Calculated properties

At the HSE06 (partly with r2SCAN force constants) + T-matrix and Boltzmann transport level, C_O in β-gallia (space group C2/m, monoclinic) (O site of threefold coordination with two tetrahedrally coordinated Ga neighbors, -1 charge state, 1 unpaired e⁻, without free-carrier scattering, defect density 1×10^20 cm^-3) (remark: the same calculation in r2SCAN missed its lab check on dopants that give free carriers; leaves out scattering by the defect's spin or reorientation) shows a mode-averaged phonon scattering rate at 1.5 THz due solely to defect-induced mass disorder of 0.0011 ns⁻¹, a mode-averaged phonon scattering rate at 2 THz due solely to defect-induced mass disorder of 0.0041 ns⁻¹, a mode-averaged phonon scattering rate at 3 THz due solely to defect-induced mass disorder of 0.016 ns⁻¹, a mode-averaged phonon scattering rate at 4 THz due solely to defect-induced mass disorder of 0.060 ns⁻¹ and a mode-averaged phonon scattering rate at 6 THz due solely to defect-induced mass disorder of 0.91 ns⁻¹.
At the PBEsol (partly with r2SCAN force constants) + T-matrix and Boltzmann transport level, Fe_Ga in indium gallium zinc oxide (space group R3m, rhombohedral) (ordered cell, 1 × 10²⁰ defects per cm³, each with charge +1 and 4 unpaired electrons, no phonon scattering by free carriers) (remark: the same calculation in r2SCAN missed its lab check on dopants that give free carriers; leaves out scattering by the defect's spin or reorientation; the change in the bonds probably reaches beyond the atoms calculated; the real, disordered material conducts heat much less well) shows a mode-averaged phonon scattering rate at 1.5 THz due solely to defect-induced mass disorder of 0.023 ns⁻¹.
At the PBEsol (partly with r2SCAN force constants) + T-matrix and Boltzmann transport level, Ga_C in 4H-silicon carbide (polytype 4H, hexagonal C lattice position, uncharged, 1 unpaired e⁻, defects at 1E20/cm³) (remark: the same calculation in r2SCAN missed its lab check; leaves out scattering by the defect's spin or reorientation; rough, as its electronic state depends on the k-points; sensitive to a small gap between the defect's levels) shows a mode-averaged phonon scattering rate at 2 THz due solely to defect-induced mass disorder of 0.40 ns⁻¹, a mode-averaged phonon scattering rate at 3 THz due solely to defect-induced mass disorder of 2.6 ns⁻¹, a mode-averaged phonon scattering rate at 4 THz due solely to defect-induced mass disorder of 12 ns⁻¹, a mode-averaged phonon scattering rate at 6 THz due solely to defect-induced mass disorder of 190 ns⁻¹, a mode-averaged phonon scattering rate at 8 THz due solely to defect-induced mass disorder of 90 ns⁻¹ and a mode-averaged phonon scattering rate at 12 THz due solely to defect-induced mass disorder of 63 ns⁻¹.